First-principles data

Ba$_6$SiGeO$_{10}$ in #121, biaxially strained by +0.5% in the (110) plane | DFT (r2SCAN) | lattice constant a 7.309 Å | lattice constant c 11.52 Å | density 5.856 g/cm³ | mean distance to the nearest neighbour 2.142 Å | shortest distance from Si to its first shell of neighbours 1.648 Å | longest distance from Si to its first shell of neighbours 1.649 Å
Hf$_2$ZrSiO$_8$ in #160 | DFT (PBE) (remark: doubtful: it includes the strain energy of another functional's geometry) | energy of formation -3.0 eV/atom
B4P2AsSb in Cm | PET-MAD-S 1.6 (machine-learned potential) (remark: without LO-TO splitting) | top optical phonon 766 cm-1
Sc$_4$TiN$_4$P in #8, biaxially strained by -3% in the (100) plane | DFT (LDA) | density of states within about 0.2 eV of the Fermi level 0.209 states/eV per atom